{"formula": "silicon with an initial As concentration of 4×10²⁰ cm⁻³ in the top 60 nm and 5×10¹⁸ cm⁻³ background B, after 5 s of diffusion at 1150 °C and 1.6 times the interstitial level", "xc": "r2SCAN solubility by mass action in a pair-diffusion simulation", "active dopant concentration at the surface [10¹⁹ cm⁻³]": 15.1}